Computed values

The etch step (*O)3Si(CH3) + HF(g) + HF(g) → (*O)2SiF(CH3) + *OH + HF(g) (HF breaking the Si-O back bond, with a second HF as the proton's relay) on α-SiO2 (cristobalite) (101) with 4.9 surface Si-CH3 moieties per nm² (1.63 nm² cell) was studied in HSE06-D3(BJ)//r2SCAN+rVV10 with a ωB97M-V cluster correction (remark: not checked against measurements), where its E(slab with both reactants co-adsorbed) − E(slab) − ΣE(isolated molecules) equals -0.83 eV, its overall reaction energy (isolated reactants to isolated products) equals 0.60 eV and its reaction energy from separated reactants to adsorbed products equals 0.42 eV.